Simulation summary

With DFT-PBEsol, we obtain for the (010) surface of CoFe in P21/m (5.9 Å film) a N(E) within ~0.2 eV of EF of 0.947 states/eV per atom, a spin polarization near the Fermi level of -64.14 % and a maximum site-projected spin moment of 2.731 μB.

Calculations on B2 IrAl in Pm-3m with DFT-PBEsol (remark: doubtful) yield a N(E) within ~0.2 eV of EF of 0.233 states/eV per atom.

Calculations on the (110) facet of AgPdAl2 in Fm-3m (d_slab = 11.1 Å) with DFT (LDA) yield a N(E) within ~0.2 eV of EF of 0.282 states/eV per atom.

With DFT-PBEsol, we obtain for the (010) facet of Ti3CN2 in C2/c (d_slab = 4.5 Å) a N(E) within ~0.2 eV of EF of 0.424 states/eV per atom.